Computed values

| Formula | Symmetry | Functional | Remark | Mixing energy relative to SnO₂ and ZrO₂ in the P42/mnm structure [meV per atom] |
|---|---|---|---|---|
| tetragonal zirconium tin oxide ZrSnO₄ | I4₁md | rSCAN | doubtful: it includes the strain energy of another functional's geometry | 35.98 |